Simulation summary

Compound, Case, Functional, Remark, Result
gaseous TiCl2(OMe)2, name: dichlorodimethoxotitanium, r²SCAN-D4//ωB97X-D3(BJ), not checked against measurements, first vertical ionization energy 9.96 eV; AIE 9.69 eV; EA_vert 0.48 eV; adiabatic electron affinity 1.24 eV; vertical electron detachment energy of the anion 1.77 eV
gaseous FeF, name: iron monofluoride, B2GP-PLYP-D3(BJ)//ωB97X-D3(BJ), not checked against measurements; a ground state's spin is unsure, first vertical ionization energy 8.32 eV; AIE 8.22 eV; EA_vert 1.28 eV; adiabatic electron affinity 1.32 eV
gaseous W(CO)4(N2), name: tetracarbonyl(dinitrogen)tungsten, B2GP-PLYP-D3(BJ)//ωB97X-D3(BJ), not checked against measurements, first vertical ionization energy 8.27 eV; AIE 8.21 eV; EA_vert 1.75 eV; adiabatic electron affinity 2.00 eV; vertical electron detachment energy of the anion 2.07 eV
gaseous GeHMe3, name: trimethylgermane, ωB97M-V//ωB97X-D3(BJ), not checked against measurements, first vertical ionization energy 10.37 eV; AIE 9.27 eV
gaseous MgCp(NHMe), name: (cyclopentadienyl)(methylamido)magnesium, B2GP-PLYP-D3(BJ)//ωB97X-D3(BJ), not checked against measurements, first vertical ionization energy 7.57 eV; AIE 7.31 eV
gaseous AuMe3, name: trimethylgold, PBE0-D3(BJ)//ωB97X-D3(BJ), not checked against measurements, first vertical ionization energy 8.44 eV; AIE 8.00 eV; EA_vert 0.88 eV; adiabatic electron affinity 1.19 eV; vertical electron detachment energy of the anion 1.52 eV
gaseous Si(nPr)Cl2, name: dichloro(propyl)silicon, r²SCAN-D4//ωB97X-D3(BJ), not checked against measurements, first vertical ionization energy 8.18 eV; AIE 7.09 eV; EA_vert 1.09 eV; vertical electron detachment energy of the anion 2.68 eV
gaseous Ru(acac)(CO), name: (acetylacetonato)(carbonyl)ruthenium, r²SCAN-D4//ωB97X-D3(BJ), not checked against measurements, first vertical ionization energy 7.41 eV; AIE 7.08 eV; EA_vert 1.18 eV
gaseous SnClI2, name: chlorodiiodotin, B2GP-PLYP-D3(BJ)//ωB97X-D3(BJ), not checked against measurements, first vertical ionization energy 8.52 eV; AIE 7.93 eV; adiabatic electron affinity 3.94 eV
gaseous BI2, name: boron diiodide, r²SCAN-D4//ωB97X-D3(BJ), not checked against measurements, first vertical ionization energy 7.92 eV; EA_vert 1.00 eV; adiabatic electron affinity 1.67 eV; vertical electron detachment energy of the anion 2.43 eV
gaseous RhMeF2, name: difluoro(methyl)rhodium, r²SCAN-D4//ωB97X-D3(BJ), not checked against measurements, first vertical ionization energy 9.79 eV; AIE 9.65 eV; EA_vert 2.18 eV; adiabatic electron affinity 2.43 eV; vertical electron detachment energy of the anion 2.67 eV
gaseous BFI, name: fluoroiodoboron, CCSD(T)//ωB97X-D3(BJ), not checked against measurements, first vertical ionization energy 8.65 eV; EA_vert 1.04 eV; adiabatic electron affinity 2.06 eV; vertical electron detachment energy of the anion 3.12 eV
gaseous HfMe(OMe), name: methoxo(methyl)hafnium, CCSD(T)//ωB97X-D3(BJ), not checked against measurements, first vertical ionization energy 6.69 eV; AIE 6.37 eV; EA_vert 0.16 eV; adiabatic electron affinity 0.27 eV; vertical electron detachment energy of the anion 0.33 eV
gaseous SeO2F, name: fluorodioxoselenium, CCSD(T)//ωB97X-D3(BJ), not checked against measurements, first vertical ionization energy 12.09 eV; adiabatic ionization energy (rearranged cation) 10.76 eV; EA_vert 4.03 eV; vertical electron detachment energy of the anion 4.68 eV
gaseous Al(OH)2, name: dihydroxoaluminium, PBE0-D3(BJ)//ωB97X-D3(BJ), not checked against measurements, first vertical ionization energy 8.30 eV; EA_vert 1.06 eV; adiabatic electron affinity 1.32 eV; vertical electron detachment energy of the anion 1.68 eV
gaseous SnMe3(OPh), name: trimethyl(phenoxo)tin, r²SCAN-D4//ωB97X-D3(BJ), not checked against measurements, first vertical ionization energy 7.55 eV; AIE 7.19 eV; adiabatic electron affinity 0.32 eV; vertical electron detachment energy of the anion 1.95 eV
gaseous IrCl(CO), name: carbonylchloroiridium, ωB97M-V//ωB97X-D3(BJ), not checked against measurements, first vertical ionization energy 9.74 eV; AIE 9.22 eV; EA_vert 3.01 eV; adiabatic electron affinity 3.15 eV; vertical electron detachment energy of the anion 3.30 eV
gaseous IrClBr2, name: dibromochloroiridium, PBE0-D3(BJ)//ωB97X-D3(BJ), not checked against measurements, first vertical ionization energy 9.25 eV; EA_vert 3.09 eV
gaseous ZrCp2, name: bis(cyclopentadienyl)zirconium, B2GP-PLYP-D3(BJ)//ωB97X-D3(BJ), not checked against measurements, first vertical ionization energy 5.27 eV; AIE 5.19 eV; EA_vert 0.27 eV; adiabatic electron affinity 0.37 eV; vertical electron detachment energy of the anion 0.31 eV
gaseous CF3OCF=CF2, name: perfluoro(methyl vinyl ether), r²SCAN-D4//ωB97X-D3(BJ), this method's mean absolute error is over its lab check's limit, first vertical ionization energy 10.15 eV; adiabatic electron affinity 0.44 eV
gaseous VO(NH2)2, name: diamidooxovanadium, r²SCAN-D4//ωB97X-D3(BJ), not checked against measurements, first vertical ionization energy 7.87 eV; AIE 7.63 eV; EA_vert 0.16 eV; adiabatic electron affinity 0.58 eV; vertical electron detachment energy of the anion 1.31 eV
gaseous GeH2(SiH3), name: dihydrido(silyl)germanium, B2GP-PLYP-D3(BJ)//ωB97X-D3(BJ), not checked against measurements, first vertical ionization energy 8.13 eV; AIE 7.42 eV; EA_vert 1.14 eV; adiabatic electron affinity 1.88 eV; vertical electron detachment energy of the anion 2.58 eV
gaseous WMe3, name: trimethyltungsten, PBE0-D3(BJ)//ωB97X-D3(BJ), not checked against measurements, first vertical ionization energy 7.15 eV; EA_vert 0.16 eV; adiabatic electron affinity 0.20 eV; vertical electron detachment energy of the anion 0.19 eV
gaseous MgF(NH2), name: amidofluoromagnesium, ωB97M-V//ωB97X-D3(BJ), not checked against measurements, first vertical ionization energy 9.28 eV; AIE 9.00 eV; EA_vert 0.03 eV; adiabatic electron affinity 0.30 eV; vertical electron detachment energy of the anion 0.87 eV
gaseous SbF2Cl, name: chlorodifluoroantimony, ωB97M-V//ωB97X-D3(BJ), not checked against measurements, first vertical ionization energy 11.54 eV; AIE 11.27 eV; EA_vert 0.20 eV; adiabatic electron affinity 1.44 eV; vertical electron detachment energy of the anion 3.32 eV
gaseous SbH2I, name: dihydridoiodoantimony, B2GP-PLYP-D3(BJ)//ωB97X-D3(BJ), not checked against measurements, first vertical ionization energy 9.08 eV; AIE 9.02 eV; adiabatic electron affinity 1.27 eV
gaseous InCl3(OH2), name: aquatrichloroindium, B2GP-PLYP-D3(BJ)//ωB97X-D3(BJ), not checked against measurements, first vertical ionization energy 11.36 eV; AIE 10.30 eV; EA_vert 0.58 eV; adiabatic electron affinity (AEA) with the anion as a loose complex of fragments 2.02 eV; vertical detachment energy (VDE) of the anion as a loosely bound fragment complex 3.85 eV
gaseous WH2F4, name: tetrafluorodihydridotungsten, CCSD(T)//ωB97X-D3(BJ), not checked against measurements, first vertical ionization energy 11.98 eV; adiabatic ionization energy (rearranged cation) 8.83 eV; EA_vert 2.06 eV; adiabatic electron affinity 2.64 eV; vertical electron detachment energy of the anion 3.12 eV
gaseous RuCpCl(CO)2, name: dicarbonylchloro(cyclopentadienyl)ruthenium, PBE0-D3(BJ)//ωB97X-D3(BJ), not checked against measurements, first vertical ionization energy 8.16 eV; AIE 7.90 eV; EA_vert 0.27 eV; adiabatic electron affinity 1.15 eV; vertical electron detachment energy of the anion 1.88 eV
gaseous SbCl3(NH3), name: amminetrichloroantimony, PBE0-D3(BJ)//ωB97X-D3(BJ), not checked against measurements, first vertical ionization energy 9.57 eV; AIE 8.97 eV; adiabatic electron affinity (AEA) with the anion as a loose complex of fragments 1.67 eV; vertical detachment energy (VDE) of the anion as a loosely bound fragment complex 3.75 eV
gaseous Sn(O)Me2, name: dimethyloxotin, CCSD(T)//ωB97X-D3(BJ), not checked against measurements, first vertical ionization energy 8.74 eV; adiabatic electron affinity 1.18 eV; vertical electron detachment energy of the anion 2.02 eV
gaseous GeCl2(OMe2), name: dichloro(dimethyl ether)germanium, r²SCAN-D4//ωB97X-D3(BJ), not checked against measurements, first vertical ionization energy 9.17 eV; AIE 8.52 eV; adiabatic electron affinity (AEA) with the anion as a loose complex of fragments 1.11 eV; vertical detachment energy (VDE) of the anion as a loosely bound fragment complex 1.94 eV